Computed values

crystal; space group; case; functional; remark; lowest principal value of the elastic dipole (positive if it expands the crystal) (charge -2, Fermi level at the valence band top) [eV]; middle principal value of the elastic dipole (positive if it expands the crystal) (charge -2, Fermi level at the valence band top) [eV]; highest principal value of the elastic dipole (positive if it expands the crystal) (charge -2, Fermi level at the valence band top) [eV]
α-quartz silica; -; substitutional C impurity at the O site (C_{O}), ground-state structure at each charge state q; DD-r²SCAN; not checked against measurements; -3.7; 1.3; 5.3
HZO; #7; vacancy–vacancy complex (V_{O}–V_{O}), atomically ordered alloy, global-minimum geometry for each charge state q; r2SCAN; not checked against measurements; -9.9; 5.3; 6.2